Computed values

Formula	Space group	Functional	Electronic DOS in a window of about ±0.4 eV centered on the Fermi energy [states/eV per atom]
Hf4Ga3Si5	#8	r2SCAN	0.307